Simulation summary

Compound; System; Functional; Remark; Result
a-In–Ga–Zn–O with cation ratio In:Ga:Zn = 4:2:3; O atom (bonded to 3 In and 1 Zn at 2.03 to 2.31 Å), non-defective cell, melt-quench realization 2; LAK on r2SCAN geometries; "such values missed their lab check; a learned potential made the glass"; quadrupole coupling C_Q of ¹⁷O -2.21 MHz
fcc Ir Σ11 (113)[11̄0] symmetric tilt grain boundary containing Mg solute; solute coverage of one atom per 0.86 nm²; DFT-PBEsol; the same calculation in r2SCAN missed its lab check; segregation energy from a substitutional site in bulk Ir (negative if bound) (most stable site) -0.25 eV